HSE06 hybrid DFT gives a (10-10)-oriented surface of Cs2SrMnBr6 (P-3m1) (20.0 Å film) a total magnetic moment per atom of 0.50 Bohr magnetons per atom.

DFT (PBEsol) predicts that Ca6CoNiMn2O12 (R32) (remark: not the ground state) has a total magnetic moment per atom of 0.50 Bohr magnetons per atom.